Fe3Co6Ni2Pd4 (Cm, no. 8) | r2SCAN meta-GGA | net spin moment: 1.51 μ_B/atom
ordered Sc0.875In0.125N (Pmmm, no. 47), N-site Si (site 2 of 5), site fraction 1/16 | r2SCAN meta-GGA (remark: doubtful) | net spin magnetic moment per cell: 0.375 μB | largest atomic spin magnetic moment: 0.110 μB
CaCuSb (P63/mmc), (11-20) surface, 8.8 Å film | r2SCAN meta-GGA | specific surface energy: 0.93 J/m2
Li2MgSnS4 (Pc, no. 7) | SevenNet-0 (machine-learned potential) | E_form: -1.05 eV/atom
CsTl2NbTe4 (001) (I-42m, no. 121), 9.0 Å slab | DFT (PBEsol) | electron affinity (EA): 3.56 eV
LaRu2In2B (P4/mmm) | r2SCAN meta-GGA | unit-cell edge length a: 4.310 Å | c lattice constant: 6.060 Å | theoretical density: 8.578 g/cm3 | mean nearest-neighbour distance: 2.480 Å | average distance between In and its 6 nearest neighbours: 2.804 Å
K5AuO2Te (P4/mmm, no. 123), Au-site Mg, site fraction 1/4 | r2SCAN meta-GGA | unit-cell edge length a: 5.394 Å | c lattice constant: 9.273 Å | average of the 2 shortest interatomic distances from the doping site: 1.850 Å | atomic volume change ΔΩ/Ω_0: 0.905 %
KRuPb2O6 (010) (P2_1/c, no. 14), 12.5 Å slab | HSE06 hybrid DFT | computed band gap E_g: 0.00 eV
Sc2HfRu3 (P4/mmm, no. 123) | HSE06 hybrid DFT | D(E) averaged from about 0.4 eV below to about 0.4 eV above E_F: 0.441 states/eV per atom
LaHg2Tl (Fm-3m, no. 225), neutral La antisite on the Hg site, 32 atoms per supercell | DFT-LDA | D(E) averaged from about 0.4 eV below to about 0.4 eV above E_F: 0.529 states/eV per atom
CsCNSe (Pnma), (100) surface, 12.1 Å film | BLYP | IP: 5.11 eV
Co2Pd2Ni (I4mm, no. 107) | HSE06 hybrid DFT (remark: doubtful: it includes the strain energy of another functional's geometry) | E_form: -0.12 eV/atom
Ta7Ir6 (R-3m), (10-11) surface, 8.9 Å film | r²SCAN+SOC (remark: doubtful: it includes the strain energy of another functional's geometry) | specific surface energy: 2.99 J/m2
Mn2Ga2Si (P-3m1, no. 164) | MS-B86bl | D(E) averaged from about 0.2 eV below to about 0.2 eV above E_F: 0.481 states/eV per atom | spin polarization ratio near the Fermi energy: -11.10 % | largest atomic spin magnetic moment: 2.305 μB
Pd5Au2Cu (I4/mmm, no. 139), Pd-site Pt (next to 4 Au and 8 Pd), site fraction 1/20 | DFT-LDA | D(E) averaged from about 0.4 eV below to about 0.4 eV above E_F: 1.107 states/eV per atom
SrZrO3 (Pnma), Ag substituting for Zr, 1 in 8 | optB86b-vdW (remark: doubtful) | computed largest gap near E_F: 2.557 eV
A15 molybdenum (001), 5.6 Å slab | r2SCAN meta-GGA | E_vac − E_F: 4.07 eV [measured: Mo (bcc, Im-3m): work function 4.53 eV (single crystal, (001) face)]
Cs3H2F (Immm, no. 71) | HSE06 hybrid DFT | volume: 30.8 Å3/atom
V5Mo (100) (Cmmm, no. 65), 6.3 Å slab | r2SCAN meta-GGA | specific surface energy: 2.75 J/m2
MgSc3Zn (Cmcm, no. 63) | WC | D(E) averaged from about 0.2 eV below to about 0.2 eV above E_F: 1.130 states/eV per atom
CaCu3O4 (Cmmm, no. 65), Ca-site K, site fraction 1/4 | r2SCAN meta-GGA | D(E) averaged from about 0.4 eV below to about 0.4 eV above E_F: 0.199 states/eV per atom | spin polarization ratio near the Fermi energy: 4.25 % | net spin magnetic moment per cell: 1.469 μB | largest atomic spin magnetic moment: 0.540 μB
RbPdCuF5 (Imma, no. 74), neutral Pd vacancy, supercell size: 32 atoms, reference: pure elements | SevenNet-0 (machine-learned potential) | energy of formation: 1.25 eV
AuCu4 (I4/mmm, no. 139) | r²SCAN+D4 | D(E) averaged from about 0.2 eV below to about 0.2 eV above E_F: 0.283 states/eV per atom
AlB2-type yttrium disilicide (10-11), 7.8 Å slab | DFT (PBEsol) (remark: doubtful) | D(E) averaged from about 0.2 eV below to about 0.2 eV above E_F: 0.344 states/eV per atom